Calculated properties

formula  symmetry  functional  result
Mo2Nb6Ta  C2/m, no. 12  DFT-r2SCAN  modulus of elasticity in shear 41.8 GPa; Young's modulus (Y) 117 GPa; Poisson's ratio 0.40; ρ 9.86 g/cc; incompressibility K 195 GPa; universal anisotropy index (5G_V/GR + KV/KR − 6) 1.3
HISTh  R3m, no. 160  r2SCAN+rVV10  energy separation between the two highest valence bands 0.45 eV
KTiF4  Pnma  r2SCAN+U  bulk modulus 36 GPa
Ca3Co4P4  I-43m, no. 217  DFT-r2SCAN  Vzz at the Ca nucleus -6.88 ×10²¹ V/m²; electric field gradient asymmetry η at the calcium nucleus 0.00; magnitude of e²qQ/h at the Ca site 6.79 MHz; max. NQR freq. (Ca) 1.45 MHz; Vzz at the Co nucleus -0.05 ×10²¹ V/m²; electric field gradient asymmetry η at the cobalt nucleus 0.00